Computed values

crystal  symmetry  theory  result
Cd₄Cu₂O₁₄Sr₉  C2/m  HSE06  mean atomic volume 17.0 Å³ per atom
F₆InLiTl₂  Fm3̄m  AFQMC on cohesion (with the RPA's size correction)  AFQMC atomization energy per atom 3.936 eV atom⁻¹; ratio of the correlation contribution to the total cohesive energy 35 %